## In₂Cu₄CaBa (Pmm2)
DFT (LDA) results
remark: doubtful: it includes the strain energy of another functional's geometry
mixing enthalpy with respect to Pmma CaCu₂In and Pmma BaCu₂In: 38.17 meV per atom